With revTPSS, we obtain for the (10-11) facet of SnLi2N2 (P-3m1, No. 164) (t_film = 7.6 Å) an IP of 3.81 eV.
Calculations on the (100) facet of ordered Ga0.2Al0.8As (I-4, No. 82) (t_film = 13.5 Å) with HSE yield a theoretical direct band gap of 1.136 eV.
With MEAM (force field), we obtain for Fe3Co2Ni (P4/mmm) an elastic constant C44 of 140.0 GPa.
Calculations on Sn2Cu3Ag3 (Pmm2, No. 25) with MACE-MPA-0 (machine-learned potential) yield a Hill shear modulus of 22.30 GPa and a Hill-averaged Young's modulus of 61.17 GPa.
Calculations on PtIrTi2Si4 (Pm, No. 6) ((100) biaxial strain ε_∥ = +1.5%, ordered-cell indexing) with PW91 yield an average DOS within approximately ±0.4 eV of the Fermi level of 0.478 states/eV per atom.
Calculations on a two-dimensional crystal of GeBi2Se2Te2 (R3m, No. 160) (1L) with rev-vdW-DF2 yield an IP of 5.23 eV.
Calculations on Si substituting for N in wurtzite GaN (P63mc) (1 in 18) with mBJ yield a cell spin magnetic moment of 1 μ_B and a maximum local spin moment of 0.216 μ_B.
With optB88-vdW, we obtain for MoSSe (Imm2, No. 44) (remark: doubtful) a m_e* of 0.57 m_0.